Simulation summary

Q: What does r2SCAN meta-GGA give for the complex formed by a substitutional In atom and a substitutional N atom in diamond-cubic Ge (Fd-3m) (0 charge state, lattice parameters fixed at experimental values) (remark: such values missed their lab check; one k-point can split like atoms by about 0.3 eV)?
A: The Ge 2p binding-energy shift from the defect-free crystal in the initial-state approximation (average of 3 atoms 2.6 Å from the defect center) is 0.77 eV, the Ge 2p binding-energy shift from the defect-free crystal in the initial-state approximation (average of 3 atoms 3.3 Å from the defect center) is -0.39 eV, the Ge 2p binding-energy shift from the defect-free crystal in the initial-state approximation (average of 5 atoms 4.0 Å from the defect center) is 0.12 eV, the Ge 2p binding-energy shift from the defect-free crystal in the initial-state approximation (average of 2 atoms 4.3 Å from the defect center) is -0.14 eV, the Ge 2p binding-energy shift from the defect-free crystal in the initial-state approximation (average of 2 atoms 4.7 Å from the defect center) is 0.06 eV and the initial-state Ge 2p core-level binding energy shift relative to the pristine crystal for an atom 4.8 Å from the defect center is 0.06 eV.

Task: estimate the r2SCAN meta-GGA result for Pt on Si's site in zinc-blende SiGe (F-43m) (an ordered alloy, charge +2) (remark: such values missed their lab check; one k-point can split like atoms by about 0.3 eV).
Answer: initial-state Ge 2p core-level binding energy shift relative to the pristine crystal, averaged over 3 atoms at 2.4 Å from the defect center (lower value of 2 inequivalent site types at that distance) 0.70 eV and Ge 2p BE(defective) − BE(pristine), initial state only, single atom, higher-valued of 2 kinds of site at 2.4 Å from the defect centre 0.87 eV